First-principles data

When Y2Ga3Al3 (10-11) in R-3m (10.4 Å slab) is calculated with r²SCAN+rVV10, the density of states within about 0.2 eV of the Fermi level is 0.410 states/eV per atom.
When Hf at the Ti position (HfTi) (site 2 of 3) in TiCu2Al in P4mm (1-in-12 replacement) is calculated with TM (remark: doubtful: it includes the strain energy of another functional's geometry), the substitution energy is 0.11 eV.
When β-NaGaO2 (010) (10.8 Å slab) is calculated with HSE03, the calculated smallest direct gap is 3.764 eV.
When the (100) surface of CuHg2BS4 in I-4 (5.4 Å film) is calculated with r²SCAN+rVV10, the ionization potential is 5.67 eV.
We ran PBEsol on TiTaCo4Pt2 in Pmm2 and found that its density of states within about 0.4 eV of the Fermi level is 0.796 states/eV per atom, its spin polarisation near the Fermi level is -40.29 % and its largest spin moment on one atom is 1.071 μB.
When Te at the Mg position (TeMg) in geikielite (MgTiO3) in R-3 (1-in-8 replacement) is calculated with AM05 (remark: doubtful: it includes the strain energy of another functional's geometry), the substitution energy is 7.78 eV.
We ran r2SCAN on Sc3Cu (010) in Immm (9.5 Å slab) and found that its surface energy is 1.18 J/m².
When Sc6As2S (110) in C2/m (14.1 Å slab) is calculated with LDA, the work function is 3.54 eV.
When Sn substituting for Al (site 4 of 5) in InAl5P3As3 in P3m1 (20% Sn) is calculated with MS2, the density of states within about 0.4 eV of the Fermi level is 0.267 states/eV per atom.
We ran PBEsol on Ti4VGa5 (110) in P4/mmm (3.9 Å slab) and found that its density of states within about 0.2 eV of the Fermi level is 0.837 states/eV per atom, its spin polarisation near the Fermi level is -47.96 % and its largest spin moment on one atom is 0.732 μB.
When a neutral Zn-on-Co antisite defect (ZnCo) (next to 4 Co and 6 Zn) in CaCo5Zn7 in C2 (26-atom cell, chemical potentials of the pure elements) is calculated with PET-OMat-S (machine-learned potential), the formation energy is -0.37 eV.
When As substituting for Si in BaSi2 in P4332 (1 in 16) is calculated with PBEsol (remark: doubtful), the net spin moment of the cell is 0.275 μB and the largest spin moment on one atom is 0.014 μB.
We ran r2SCAN on β-LiPb in Pm-3m and found that its density of states within about 0.4 eV of the Fermi level is 0.330 states/eV per atom.
When a neutral P vacancy in SrAl2P2 in P63/mmc (40-atom cell) is calculated with HSE06 (remark: doubtful), the net spin moment of the cell is 0.500 μB and the largest spin moment on one atom is 0.024 μB.
We ran r2SCAN on ThPbI5Br in Cc (remark: doubtful) and found that its mean electron effective mass is 0.83 electron masses.
When MoCo3Si5 in I-4m2 is calculated with HSE06, the density of states within about 0.4 eV of the Fermi level is 0.195 states/eV per atom.
When SrZnAsF (100) in P4/nmm (6.1 Å slab) is calculated with r2SCAN, the calculated smallest direct gap is 1.046 eV.
When Mo at the W position (MoW) (site 3 of 3) in W3ReSe8 in Pmm2 (1-in-6 replacement) is calculated with LDA (remark: doubtful: the average over energy may be far from the value at the Fermi level itself, and can even change the other way), the density of states within about 0.4 eV of the Fermi level is 0.226 states/eV per atom.
When ZrAsS in C2/m is calculated with LDA, the density of states within about 0.4 eV of the Fermi level is 0.201 states/eV per atom.
When Bi substituting for Ge in Cu2GeTe3 in Cc (1 in 6) is calculated with PET-OMat-S (machine-learned potential), the substitution energy is 0.34 eV.
When Mn at the Ta position (MnTa) (site 1 of 4) in Ta8Nb2C5 in P-1 (1-in-16 replacement) is calculated with PBEsol, the substitution energy is 1.64 eV.
We ran PBEsol on La4Ti2Zn2Bi3AsO4 in Fmm2 and found that its density of states within about 0.4 eV of the Fermi level is 0.567 states/eV per atom.
We ran AM05 on Mn substituting for Mo (site 1 of 3) in WMo7 in R-3m (1 in 28) (remark: doubtful: it includes the strain energy of another functional's geometry) and found that its substitution energy is 0.63 eV.
We ran r2SCAN on In2Al3P2As3 (100) in Imm2 (8.1 Å slab) and found that its calculated smallest direct gap is 1.687 eV.
When a neutral Sb vacancy defect (VSb) in Cu2MnSbS4 in I-42m (supercell of 32 atoms) is calculated with PBEsol, the density of states within about 0.4 eV of the Fermi level is 0.369 states/eV per atom, the spin polarisation near the Fermi level is 58.14 %, the net spin moment of the cell is 13.05 μB and the largest spin moment on one atom is 3.649 μB.
We ran HSE06 on ScPb2BiO6 (010) in P2_1/c (5.8 Å slab) and found that its mean distance to the nearest neighbour is 2.068 Å, its distance between the film's outermost nuclei is 5.496 Å and its shortest distance between two atoms is 1.978 Å.
We ran HSE06 on ZrSnTe10 in Amm2 and found that its calculated band gap is 0.00 eV.
When a (010)-oriented film of SrYAuSe3 (film thickness ~8 Å, plane indexed on the ordered lattice, Te replacing the outermost Se atoms) is calculated with HISS+SOC, the electron affinity is 3.78 eV.
When a neutral Ca vacancy in CaCu2Zn3 in P6/mmm (36-atom cell, from the pure elements) is calculated with PBEsol, the formation energy is 2.92 eV.
When the (100) surface of SrLa4Te5 in I4/mmm (9.1 Å film) is calculated with HSE06, the calculated band gap is 0.00 eV.
When ScPd4Au5 (001) in P-1 (6.1 Å slab) is calculated with r²SCAN+SOC (remark: doubtful: it includes the strain energy of another functional's geometry), the surface energy is 1.37 J/m².
We ran HSE06 on RuFeRhGa (110) in F-43m (8.4 Å slab) (remark: doubtful) and found that its work function is 4.55 eV.